Simulation summary

Formula  Symmetry  Theory  Remark  Result
Zr4GaC2S  P-6m2  r2SCAN  -  ρλ along the worst axis 54.8 ×10⁻¹⁶ Ω m²
monoclinic Y-Mg-Pd compound YMg5Pd6  P2/m  r2SCAN  -  ρλ along the worst axis 15.9 ×10⁻¹⁶ Ω m²
trigonal lithium tin iodide Li2SnI6  P-31m  r²SCAN shifted to the HSE06 gap with spin–orbit coupling  -  calculated absorption onset relative to the band gap 0.09 eV; direct optical absorption onset E_onset at 10 μm⁻¹ 2.46 eV; linear absorption coefficient (direct transitions, 589 nm) 8.5 per μm; ideal solar conversion efficiency of a 0.5 micron thick PV cell without phonon-assisted absorption 29.5 %
RhIrPt2  P4mm  r2SCAN  metallic, and in good metals electrons carry most of the heat  bulk/shear modulus ratio 2.43; longitudinal wave velocity 4.86 km s⁻¹; shear sound velocity 2.50 km s⁻¹; Debye sound velocity vD 2.80 km s⁻¹; Debye characteristic temperature 341 K; minimum lattice thermal conductivity 0.92 W m⁻¹ K⁻¹
tetragonal Ba5OS4  I4  r²SCAN+rVV10  -  basal-plane hole effective mass 0.96 m₀; hole eff. mass (c direction) 2.1 m₀
trigonal KIn3O2F6  P-3m1  r2SCAN  -  F-site Vzz -6.49 ×10²¹ V/m²; fluorine electric field gradient (EFG) asymmetry parameter 0.79
orthorhombic calcium zinc silicide Ca2ZnSi3  Fmmm  r2SCAN  -  elastic tensor component C44 41.4 GPa; elastic tensor component C55 56.9 GPa; elastic tensor component C66 41.5 GPa
triclinic C5H11IN2OS  P-1  r²SCAN+rVV10  -  elastic tensor component C24 -0.4 GPa; elastic tensor component C25 1.1 GPa; elastic tensor component C26 0.4 GPa; elastic tensor component C34 0.4 GPa; elastic tensor component C35 -2.1 GPa; elastic tensor component C36 -3.1 GPa